First-principles data

According to rev-vdW-DF2, the reaction Al(EtCp)Cl* → Al(EtCp)* + Cl* on Al/Ru-terminated RuAl(110) has an Al-Cl bond length in the transition state (breaking bond) of 2.85 angstrom, an imaginary frequency of the transition state (magnitude, rigid slab) of 110 cm-1, a net charge on the adsorbate at the saddle point (Bader partitioning) of -0.04 e and a zero-point vibrational energy correction to the forward reaction barrier of -0.01 eV.

At the rev-vdW-DF2 level, the reaction Al(CH3)2Cl* → Al(CH3)2* + Cl* on Al-terminated γ-TiAl(110) precovered with 7.3 Br per nm² (1.37 nm² cell) (remark: the layer has a lower arrangement that the search missed; the surface itself rearranges; may include a further rebuilding of the surface) shows an Al-Cl bond length in the transition state (breaking bond) of 3.00 angstrom, an imaginary frequency of the transition state (magnitude, rigid slab) of 48 cm-1, a net charge on the adsorbate at the saddle point (Bader partitioning) of -0.01 e and a zero-point vibrational energy correction to the forward reaction barrier of 0.00 eV.

At the rev-vdW-DF2 level, the reaction Al(CH3CH(CH2)CH3)Cl* → Al(CH3CH(CH2)CH3)* + Cl* on Al/Cu-terminated θ-CuAl2(101) shows an Al-Cl bond length in the transition state (breaking bond) of 3.25 angstrom, an imaginary frequency of the transition state (magnitude, rigid slab) of 56 cm-1, a net charge on the adsorbate at the saddle point (Bader partitioning) of -0.13 e and a zero-point vibrational energy correction to the forward reaction barrier of -0.01 eV.